At the PBEsol level, interstitial F at the 1/2⟨110⟩ edge dislocation in Ag (Fm-3m) (Burgers vector 1/2⟨110⟩, line along ⟨112⟩, glide plane (111), one defect per 9.9 Å of line) shows a distance from F to its nearest atom (at the core) of 2.21 Å, a Löwdin charge of F (at the core) of -0.65 e, a distance of its best site from the core's centre of 5.0 Å and an excess Voronoi volume of its best site in the clean core of 2.6 %.